Calculated properties

## YScInN3, (010) film, about 7 Å thick (on the ordered crystal's own axes), with Al for the outermost Y
DFT-HSE06 results
ionization potential (IP): 5.22 eV

## thortveitite-type In2Si2O7(110) surface, thickness t = 10.4 Å
DFT-PBE results
ionization potential (IP): 7.27 eV

## chalcopyrite AgGaS2 (I-42d), (110) surface, 6.1 Å film
DFT-PBE results
ionization potential (IP): 6.00 eV

## AlB2N3, ultrathin sheet
revPBE+D3(BJ) results
ionization potential (IP): 5.32 eV